First-principles data

## HfTaW2Si4 in No. 47
GGA-PBEsol results
heat of formation: -0.2 eV atom⁻¹

## CsRbIrCl4Br2 in No. 119, (001)-plane biaxial strain: +3.6%
GAM results
V/N: 32 A^3/atom